DFT results

monoclinic O$_4$SiSn (P2, #3), +1.2% biaxial strain parallel to (100) | MACE-MPA-0 (machine-learned potential) | energy relative to the unstrained cell 0.814 meV/atom | mean in-plane stress, positive in tension 0.742 GPa
beta-tridymite SiO2 (P63/mmc), +1.6% uniaxial strain along [0001] | non-SCC DFTB (tight binding) | energy relative to the unstrained cell 2.720 meV/atom | uniaxial stress, positive in tension 3.388 GPa